First-principles data

We ran PBEsol on hexagonal Na₂CdZnP₂ (sodium cadmium zinc phosphide) (P-6m2) and found that its VRH shear modulus G is 23.46 GPa, its Hill-averaged Young's modulus is 58.78 GPa, its elastic stiffness coefficient c11 is 129.1 GPa, its elastic stiffness coefficient c12 is 59.98 GPa and its elastic stiffness coefficient c13 is 14.46 GPa.